L12 CdPt<sub>3</sub> by PBEsol => electronic DOS in a window of about ±0.2 eV centered on the Fermi energy 0.904 states/eV per atom, mean Fermi velocity ⟨v<sub>F</sub>⟩ 4.375 10⁵ m/s
α-copper indium diselenide, +2% biaxial strain in the (001) plane by PBEsol => a-axis length 5.882 Å, lattice constant c 11.30 Å, density ρ 5.715 g/cm3, average nearest-neighbor distance 2.463 Å, d<sub>min</sub>(In–first shell) 2.630 Å, maximum distance from In to its first-shell neighbors 2.630 Å [experimental value: unstrained CuInSe2 (I-42d): a = 5.773, c = 11.55 Å, density = 5.75 g/cm³]
HfCo2 [Fd-3m], at 6 GPa by PET-OMAD-S (machine-learned potential) => minimum optical phonon frequency ω<sub>min</sub> at the Γ point (imaginary modes negative) 115.2 1/cm
GaB<sub>5</sub>N<sub>6</sub> [P-62m, hexagonal] by r2SCAN+D3(BJ) (remark: doubtful) => electron band mass 0.72 m_e